DFT results

Cu in Fm-3m, kink in the B step (close-packed, with a triangular microfacet) on the (111) surface, unreconstructed, from the vicinal (9 11 5) surface with kinks 6.3 Å apart and terraces 7.3 Å wide; DFT-PBEsol (remark: the same calculation in r2SCAN+rVV10 missed its lab check; not converged with the slab's thickness or the k-mesh); kink formation energy 153 meV; mean distance between thermal kinks (estimated at 25 °C for independent kinks) 50 nm; mean distance between thermal kinks (estimated at 200 °C for independent kinks) 5.7 nm; mean distance between thermal kinks (estimated at 400 °C for independent kinks) 2.0 nm